We ran r²SCAN on Ca2IrSi2 (P4/mbm) and found that its number of electrons in occupied 5d states per Ir atom is 8.3, its band center ε_5d − E$_{F}$ of occupied Ir states is -2.41 eV, its number of electrons in occupied 3p states per Si atom is 3.4 and its band center ε_3p − E$_{F}$ of occupied Si states is -2.59 eV. When rhombohedral PbFe$_{2}$O(BO$_{3}$)$_{2}$ (R32) is calculated with r2SCAN+U, the energy above the hull (EAH) is 77 meV/atom, the volumetric mass density is 4.07 g cm⁻³ and the ΔH$_{f}$ (incl. SOC) is -1.976 eV atom⁻¹.